Crystal	Space group	Functional	Theoretical band gap [eV]
tetragonal BeSb2	No. 92	DFT-HSE06	1.20